First-principles data

When InAlB2Sb4 in Pmm2, No. 25 is calculated with AM05, the density of states within about 0.2 eV of the Fermi level is 0.048 states/eV per atom. We ran r2SCAN on Ga4AlAsSb4 in R3m and found that its lattice constant a is 4.283 Å, its lattice constant c is 52.44 Å, its density is 5.190 g/cm³ and its mean distance to the nearest neighbour is 2.595 Å. When RaMgPH in P3m1, No. 156 is calculated with rVV10+SOC (remark: without LO-TO splitting), the highest zone-center phonon frequency is 1010 cm⁻¹. We ran MACE-MPA-0 (machine-learned potential) on La2AlSn in Amm2, No. 38 and found that its volume is 30.7 Å³ per atom.